Q: What does DFT (PBE) give for the point defect v_Cs⁰ (site 2 of 2) in orthorhombic Cs2Rb2Cl3Br (space group Pmm2) (32-atom supercell at +0.8% (100) epitaxial strain, {110} in tetragonal indexing)?
A: The net spin magnetization integrated over the cell is 0.940 μB and the largest on-site spin moment is 0.120 μB.

Q: What does PET-OMat-S+D3(BJ) (machine-learned potential) give for a 2D slab of rhombohedral bismuth sulfide (Bi2S3) (space group R-3m) (2L)?
A: The cleaving energy is 0.32 J/m2.

Q: What does r2SCAN+D3(BJ) give for trigonal TiPtSe2Te2 (space group P-3m1)?
A: The lattice parameter a is 3.811 angstrom and the unit-cell edge length c is 11.52 angstrom.

Task: estimate the DFT (PBE) result for the point defect B_C in cubic Ge7C (space group P-43m) (1 out of 4) (remark: doubtful: it includes the strain energy of another functional's geometry).
Answer: substitution energy E_sub -1.69 eV

Task: estimate the r2SCAN meta-GGA result for the (001) orthorhombic Hf3Co2Ge3 surface (space group Cmcm) (thickness t = 6.6 Å).
Answer: electron work function 4.59 eV

Q: What does r2SCAN+D3(BJ)-ATM give for N substituting for S (site 2 of 3) in TiS3 (space group P21/m) (1 in 24) (remark: doubtful: it includes the strain energy of another functional's geometry)?
A: The substitution energy E_sub is 2.70 eV.

Q: What does DFT (PBE) give for P substituting for O (next to 3 Cd and 1 Zn) in CdZnO2 (space group R3m) (1 in 14)?
A: The net spin magnetization integrated over the cell is 1.074 μB and the largest on-site spin moment is 0.267 μB.

Task: estimate the DFT (PBEsol) result for monoclinic Pt2NiPdSi4 (space group Pm).
Answer: mean atomic volume 14.1 Å^3/atom

Task: estimate the DFT (PBEsol) result for tetragonal cadmium diarsenide (CdAs2) (space group I4122).
Answer: calculated band-gap energy 0.27 eV
Experimentally, it has a band gap of 1.0 eV (approximate value, crystalline).

Task: estimate the TPSS result for the point defect N_O (site 1 of 3) in orthorhombic chromium trioxide (CrO3) (space group Ama2) (dopant: N, 16.7%).
Answer: net spin magnetization integrated over the cell 1 μB and largest on-site spin moment 0.517 μB

Task: estimate the PBE+D3(BJ) result for cubic aluminum (Al) (space group Fm-3m).
Answer: average DOS within approximately ±0.4 eV of the Fermi level 0.393 states/eV per atom, Hill shear modulus 35.08 GPa, Young's modulus (Voigt–Reuss–Hill average) 92.57 GPa, elastic constant C11 124.5 GPa, elastic constant C12 65.92 GPa and elastic constant C44 39.56 GPa
When it is measured, the shear modulus is 25 GPa (approximate), the Young's modulus is 70.3 GPa (99% purity), the C11 is 108 GPa (fcc), the C12 is 62 GPa (fcc) and the C44 is 28 GPa (fcc).

Task: estimate the rigid-ion Morse (force field) result for orthorhombic ZnGe2O5 (space group Cmcm).
Answer: mean atomic volume 10.6 Å^3/atom

Task: estimate the DFT (PBEsol) result for the (11-20) surface of α-GeTe (space group R3m) (6.2 Å film).
Answer: ionization potential 4.78 eV

Task: estimate the PBE+D3(BJ) result for a 2D slab of rhombohedral HgSiCSe (space group R3m) (4L).
Answer: average DOS within approximately ±0.2 eV of the Fermi level 0.347 states/eV per atom

Q: What does optB86b-vdW give for a 2D slab of monoclinic ordered Sn0.5Ge0.5Se2 (space group C2/m) (1-layer)?
A: The E_vac − E_CBM is 5.65 eV.

Q: What does PBE+D3(BJ) give for monoclinic TaMoSe2S2 (space group Cm)?
A: The calculated band-gap energy is 0.00 eV.

Task: estimate the DFT (PBEsol) result for monoclinic Al2Ga2P3As (space group Cm).
Answer: mean electronic dielectric constant ε∞ 9.834 and polarization-averaged long-wavelength refractive index 3.136

Task: estimate the vdW-DF-C09 result for the (001) monoclinic NaO3Cl surface (space group P21/m) (thickness t = 12.4 Å).
Answer: E_vac − E_CBM 2.00 eV

Task: estimate the DFT (PBEsol) result for monoclinic In3GaP2As2 (space group Cm).
Answer: mean atomic volume 25.4 Å^3/atom

Task: estimate the AM05 result for a sheet of In5GaTe4Se2.
Answer: ionization potential 5.33 eV

Q: What does RPBE give for monoclinic Al6SbAs4P (space group Cm)?
A: The electron band mass is 0.15 m0.

Q: What does MEAM (force field) give for the (110) L10 PdNi surface (thickness t = 9.4 Å)?
A: The E_surf is 1.72 J/m2.

Q: What does PET-MAD-S 1.6 (machine-learned potential) give for the point defect Sb_As⁰ in trigonal Ge2SbAsTe5 (space group P3m1) (36-atom host supercell, chemical potentials taken from the elemental phases) (remark: doubtful: it includes the strain energy of another functional's geometry)?
A: The E_form is -0.34 eV.

Q: What does DFT (PBEsol) give for the point defect Si_C in a sheet of carbon (C) (in-plane εxx = εyy = +3.2%, 1/32 substitution)?
A: The calculated widest band gap in the vicinity of the Fermi level is 0.210 eV and the calculated HOMO-LUMO energy gap ΔEHL is 0.210 eV.